Calculated properties

1. m-HfO$_2$, Lu dopant on a Hf site adjacent to a W dopant on a Hf site, charge -1, spin 1, about C1 symmetry, nucleus: Lu with 7 O at 2.15 to 2.35 Å, part of the defect, 3.3 Å from the atom with the most spin: HSE06 hybrid DFT (remark: the isotropic part lacks core polarization) A$_{iso}$(¹⁷⁵Lu) 11.3 MHz, anisotropic ¹⁷⁵Lu hyperfine constant b (A∥ = a + 2b) 0.60 MHz